- CaFe$_{2}$Al$_{3}$ [Cmcm], neutral N at an interstitial site (N$_\text{i}$), cell size N$_{atoms}$ = 24: PBEsol+DMFT maximum dynamically screened moment of a d shell in the paramagnetic state 1.075 μ_B, max. instantaneous d moment 1.950 μ_B
- CrB-type MnB, (100)-oriented surface, 7.3 Å thick: PBEsol+DMFT maximum dynamically screened moment of a d shell in the paramagnetic state 3.443 μ_B, max. instantaneous d moment 3.625 μ_B